First-principles data

Within ωB97M-V//ωB97X-D3(BJ), the gas-phase dissociative electron attachment e⁻ + AlMe(OiPr) → AlMe + OiPr⁻ (remark: not checked against measurements) is found to have a thermochemical threshold energy at 0 K of 1.54 eV.
ZrH3⁺ formation from gas-phase ZrH4 (e⁻ + ZrH4 → ZrH3⁺ + H + 2e⁻) was studied in ωB97M-V//ωB97X-D3(BJ) (remark: not checked against measurements), where its thermochemical threshold energy at 0 K equals 10.48 eV.